Calculated properties

ordered HfTa0.5Nb0.5C2 (Cmmm) by PBEsol => average DOS within approximately ±0.4 eV of the Fermi level 0.277 states/eV per atom, ΔE relative to the P2/m configuration 18.80 meV/atom
CdZnSeTe (P3m1) by PBE => lowest zone-centre optic mode frequency (negative when imaginary) 60.03 cm⁻¹
TaW (Cmmm), -1.2% biaxial strain in the (100) plane by PBE (remark: without LO-TO splitting) => highest optical phonon frequency at Γ 196 cm⁻¹
ZnSnN2 (Pm) by PBE => volume per atom 14 A^3/atom
SnSi2CGe2 (P3m1) by PBEsol (remark: doubtful: it includes the strain energy of another functional's geometry) => heat of formation 0.4 eV per atom
ordered W0.5Mo0.5N (Pmm2), +0.75% uniaxial deformation along [100] by PBE => volume per atom 10 A^3/atom
SrSc2B2O7 (R32) by MACE-MPA-0 (machine-learned potential) => heat of formation -3.1 eV per atom
ordered Mg0.5Cd0.5WO3 (R3) by PET-MAD-S 1.6 (machine-learned potential) => lowest zone-centre optic mode frequency (negative when imaginary) -173.3 cm⁻¹